DFT results

| compound | space group | theory | volume per atom [A^3/atom] |
|---|---|---|---|
| Cd3HgSe4 | P-43m | GGA-PBEsol | 28 |
| NbW2 | I4/mmm, No. 139 | DFT-LDA | 16 |
| B2 IrAl | Pm-3m | optB86b-vdW | 14 |
| ordered Sn0.5Si0.5O2 | I41/a, No. 88 | GGA-PBEsol | 10 |